Calculated properties

Q: What does HSE06 on r2SCAN geometries give for an O atom (bonded to 3 In; 3.26 Å from the defect) at an O vacancy holding one H (charge +1; as H on metal; the missing O was bonded to 3 In and 1 Zn; nearest metals In at 2.0 Å, In at 2.2 Å, Zn at 2.3 Å, In at 2.4 Å and Zn at 3.2 Å) in amorphous indium gallium zinc oxide with an atomic ratio of In:Ga:Zn = 4:1:1 (remark: such values missed their lab check; a learned potential made the glass)?
A: The ¹⁷O C_Q is 6.49 MHz.

Q: What does HSE06 on r2SCAN geometries give for an O atom (bonded to 2 In and 1 Ga; 2.59 Å from the defect) at interstitial H (charge -1; as a hydroxyl; nearest metals Zn at 2.4 Å, Ga at 2.6 Å, In at 2.6 Å, In at 2.9 Å and Zn at 3.2 Å) in amorphous InGaZnO4 (remark: such values missed their lab check; a learned potential made the glass; it may ionize in a larger cell; metals trap two of the electrons, and in HSE06 such forms are almost never as stable as charge +1; includes a lasting rearrangement of the glass)?
A: The ¹⁷O C_Q is 2.85 MHz.

Task: estimate the HSE06 on r2SCAN geometries result for an O atom (bonded to 1 In, 1 Ga and 2 Zn; to 1 In, 1 Ga and 1 Zn without the defect; 3.15 Å from the defect) at an O vacancy (charge 0; the missing O was bonded to 1 In, 1 Ga and 2 Zn; nearest metals Ga at 1.7 Å, Zn at 1.7 Å, Zn at 1.9 Å, In at 2.8 Å and Ga at 3.5 Å) in amorphous indium gallium zinc oxide with an atomic ratio of In:Ga:Zn = 1:3:6 (remark: such values missed their lab check; a learned potential made the glass).
Answer: ¹⁷O C_Q 3.66 MHz

Q: What does DFT-r2SCAN give for an O atom (bonded to 3 Ga; 3.73 Å from the defect) at interstitial H (charge +1; as a hydroxyl; nearest metals Ga at 2.4 Å, Ga at 2.4 Å, Ga at 2.7 Å, Ga at 2.7 Å and Ga at 2.7 Å) in amorphous Ga2O3 (remark: such values missed their lab check; a learned potential made the glass)?
A: The ¹⁷O C_Q is 5.19 MHz and the quadrupolar asymmetry is 0.41.

Q: What does HSE06 on r2SCAN geometries give for an O atom (bonded to 3 In; 3.09 Å from the defect) at an O vacancy (charge 0; the missing O was bonded to 3 In and 1 Zn; nearest metals Zn at 1.7 Å, In at 2.1 Å, In at 2.1 Å, In at 2.6 Å and In at 3.5 Å) in amorphous In-Ga-Zn oxide (In:Ga:Zn = 2:1:1) (remark: such values missed their lab check; a learned potential made the glass)?
A: The ¹⁷O C_Q is 4.98 MHz.

Q: What does HSE06 on r2SCAN geometries give for an O atom (bonded to 2 Ga and 1 Zn; 3.48 Å from the defect) at interstitial H (charge -1; as a hydroxyl; nearest metals Ga at 2.4 Å, Zn at 2.5 Å, Zn at 2.5 Å, Ga at 2.8 Å and In at 3.0 Å) in amorphous In-Ga-Zn oxide (In:Ga:Zn = 1:4:1) (remark: such values missed their lab check; a learned potential made the glass; it may ionize in a larger cell; metals trap two of the electrons, and in HSE06 such forms are almost never as stable as charge +1)?
A: The ¹⁷O C_Q is 5.20 MHz.

Task: estimate the HSE06 on r2SCAN geometries result for an O atom (bonded to 2 In and 1 Zn; 3.63 Å from the defect) at an O vacancy (charge 0; the missing O was bonded to 2 In and 2 Zn; nearest metals Zn at 1.7 Å, In at 1.8 Å, In at 2.1 Å, Zn at 2.9 Å and Zn at 3.5 Å) in amorphous indium zinc oxide with an atomic In:Zn ratio of 1:2 (remark: such values missed their lab check; a learned potential made the glass; it may ionize in a larger cell).
Answer: ¹⁷O C_Q 3.66 MHz

Task: estimate the HSE06 on r2SCAN geometries result for an O atom (bonded to 1 In, 1 Ga and 2 Zn at 1.86 to 2.32 Å) in amorphous indium gallium zinc oxide with an atomic ratio of In:Ga:Zn = 2:1:3 (quenched, defect-free, sample ID 2) (remark: such values missed their lab check; a learned potential made the glass; the sign means little, as η is near 1).
Answer: ¹⁷O C_Q -2.29 MHz

Q: What does r2SCAN with semicore states give for an O atom (bonded to 4 In at 2.13 to 2.41 Å) in amorphous In2O3 (quenched, defect-free, sample ID 4) (remark: such values missed their lab check; a learned potential made the glass)?
A: The ¹⁷O C_Q is -1.12 MHz.

Q: What does HSE06 on r2SCAN geometries give for an O atom (bonded to 2 Ga and 1 Zn; to 2 Ga without the defect; 3.22 Å from the defect) at an O vacancy holding two H (charge 0; as two H on metals; the missing O was bonded to 2 Ga and 2 Zn; nearest metals Ga at 1.9 Å, Zn at 2.3 Å, Zn at 2.7 Å, Zn at 3.0 Å and Ga at 3.0 Å) in amorphous gallium zinc oxide with an atomic Ga:Zn ratio of 1:1 (remark: such values missed their lab check; a learned potential made the glass)?
A: The ¹⁷O C_Q is 5.48 MHz.

Q: What does DFT-r2SCAN give for an O atom (bonded to 3 In; 1.67 Å from the defect) at interstitial H (charge -1; as a hydroxyl; nearest metals In at 2.6 Å, Zn at 2.7 Å, In at 2.7 Å, In at 2.7 Å and In at 2.8 Å) in amorphous indium gallium zinc oxide with an atomic ratio of In:Ga:Zn = 2:1:2 (remark: such values missed their lab check; a learned potential made the glass; it may ionize in a larger cell; metals trap two of the electrons, and in HSE06 such forms are almost never as stable as charge +1; includes a lasting rearrangement of the glass)?
A: The ¹⁷O C_Q is 4.39 MHz and the quadrupolar asymmetry is 0.89.

Task: estimate the LAK on r2SCAN geometries result for an O atom (bonded to 3 In; 3.18 Å from the defect) at an O vacancy holding one H (charge -1; as H on metal; the missing O was bonded to 3 In and 1 Zn; nearest metals In at 1.7 Å, In at 2.0 Å, In at 2.3 Å, In at 3.5 Å and In at 3.9 Å) in amorphous indium gallium zinc oxide with an atomic ratio of In:Ga:Zn = 10:1:1 (remark: such values missed their lab check; a learned potential made the glass; it may ionize in a larger cell; metals trap two of the electrons, and in HSE06 such forms are almost never as stable as charge +1).
Answer: ¹⁷O C_Q 4.73 MHz

Q: What does HSE06 on r2SCAN geometries give for an O atom (neighbours Zn at 1.91 Å (which has 4 O), Zn at 1.92 Å (4 O), In at 2.19 Å (4 O), Zn at 2.25 Å (4 O); 2.25 Å from the defect) at an O vacancy holding one H (charge +1; as H on metal; the missing O was bonded to 1 In, 1 Ga and 1 Zn; nearest metals Ga at 1.8 Å, In at 2.1 Å, Zn at 2.5 Å, Ga at 2.8 Å and Zn at 3.4 Å) in amorphous indium gallium zinc oxide with an atomic ratio of In:Ga:Zn = 1:2:1 (remark: such values missed their lab check; a learned potential made the glass)?
A: The ¹⁷O C_Q is -3.54 MHz and the quadrupolar asymmetry is 0.83.

Q: What does DFT-r2SCAN give for an O atom (bonded to 2 In and 2 Zn; 2.80 Å from the defect) at an O vacancy (charge 0; the missing O was bonded to 1 In and 3 Zn; nearest metals Zn at 1.4 Å, Zn at 1.8 Å, Zn at 1.9 Å, In at 2.3 Å and Zn at 3.0 Å) in amorphous indium zinc oxide with an atomic In:Zn ratio of 1:1 (remark: such values missed their lab check; a learned potential made the glass)?
A: The ¹⁷O C_Q is 2.65 MHz and the quadrupolar asymmetry is 0.59.

Task: estimate the HSE06 on r2SCAN geometries result for an O atom (bonded to 1 In and 2 Ga; to 1 In and 3 Ga without the defect; 2.50 Å from the defect) at interstitial H (charge -1; as H on metal; nearest metals Ga at 1.5 Å, Ga at 1.9 Å, Ga at 3.1 Å, Ga at 3.6 Å and In at 3.8 Å) in amorphous indium gallium zinc oxide with an atomic ratio of In:Ga:Zn = 2:3:1 (remark: such values missed their lab check; a learned potential made the glass; usually not the lowest form at this charge; includes a lasting rearrangement of the glass).
Answer: ¹⁷O C_Q 2.71 MHz

Q: What does DFT-r2SCAN give for an O atom (bonded to 2 In, 1 Ga and 1 Zn; 3.70 Å from the defect) at interstitial H (charge -1; as a hydroxyl; nearest metals Zn at 2.3 Å, In at 2.5 Å, Ga at 2.6 Å, In at 2.8 Å and In at 3.4 Å) in amorphous indium gallium zinc oxide with an atomic ratio of In:Ga:Zn = 3:2:1 (remark: such values missed their lab check; a learned potential made the glass; it may ionize in a larger cell; metals trap two of the electrons, and in HSE06 such forms are almost never as stable as charge +1; the sign means little, as η is near 1)?
A: The ¹⁷O C_Q is 2.43 MHz and the quadrupolar asymmetry is 0.97.

Task: estimate the r2SCAN with semicore states result for an O atom (bonded to 3 Ga at 1.84 to 1.90 Å) in amorphous indium gallium zinc oxide with an atomic ratio of In:Ga:Zn = 1:3:2 (quenched, defect-free, sample ID 5) (remark: such values missed their lab check; a learned potential made the glass).
Answer: ¹⁷O C_Q 5.56 MHz

Task: estimate the LAK on r2SCAN geometries result for an O atom (bonded to 1 In and 2 Ga; 3.59 Å from the defect) at interstitial H (charge -1; as H on metal; nearest metals Zn at 1.7 Å, Ga at 1.7 Å, Zn at 2.9 Å, Zn at 3.0 Å and In at 3.3 Å) in amorphous indium gallium zinc oxide with an atomic ratio of In:Ga:Zn = 1:1:2 (remark: such values missed their lab check; a learned potential made the glass; usually not the lowest form at this charge; includes a lasting rearrangement of the glass; the sign means little, as η is near 1).
Answer: ¹⁷O C_Q 3.68 MHz

Q: What does HSE06 on r2SCAN geometries give for an O atom (bonded to 1 In and 3 Zn; to 2 In and 2 Zn without the defect; 2.93 Å from the defect) at interstitial H (charge -1; as H on metal; nearest metals Zn at 1.7 Å, Zn at 1.7 Å, In at 3.0 Å, In at 3.2 Å and Ga at 3.3 Å) in amorphous In-Ga-Zn oxide (In:Ga:Zn = 3:1:2) (remark: such values missed their lab check; a learned potential made the glass; the structure isn't a minimum in HSE06; usually not the lowest form at this charge; includes a lasting rearrangement of the glass)?
A: The ¹⁷O C_Q is 3.23 MHz.

Q: What does HSE06 on r2SCAN geometries give for an O atom (bonded to 2 In and 2 Zn at 1.90 to 2.21 Å) in amorphous indium gallium zinc oxide with an atomic ratio of In:Ga:Zn = 5:1:6 (quenched, defect-free, sample ID 4) (remark: such values missed their lab check; a learned potential made the glass)?
A: The ¹⁷O C_Q is 1.28 MHz.

Q: What does DFT-r2SCAN give for an O atom (bonded to 2 In and 1 Zn at 1.93 to 2.14 Å) in amorphous indium zinc oxide with an atomic In:Zn ratio of 1:3 (quenched, defect-free, sample ID 2) (remark: such values missed their lab check; a learned potential made the glass)?
A: The ¹⁷O C_Q is 4.67 MHz and the quadrupolar asymmetry is 0.26.

Q: What does HSE06 on r2SCAN geometries give for an O atom (bonded to 3 In at 2.08 to 2.10 Å) in amorphous indium gallium zinc oxide with an atomic ratio of In:Ga:Zn = 4:2:3 (quenched, defect-free, sample ID 2) (remark: such values missed their lab check; a learned potential made the glass)?
A: The ¹⁷O C_Q is 6.02 MHz.

Q: What does HSE06 on r2SCAN geometries give for an O atom (bonded to 3 In at 2.09 to 2.14 Å) in amorphous indium gallium oxide with an atomic In:Ga ratio of 2:1 (quenched, defect-free, sample ID 2) (remark: such values missed their lab check; a learned potential made the glass)?
A: The ¹⁷O C_Q is -3.24 MHz.

Task: estimate the r2SCAN with semicore states result for an O atom (bonded to 2 In and 2 Ga at 1.99 to 2.22 Å) in amorphous In-Ga oxide (In:Ga = 3:1) (defect-free, quenched sample 1) (remark: such values missed their lab check; a learned potential made the glass).
Answer: ¹⁷O C_Q 2.23 MHz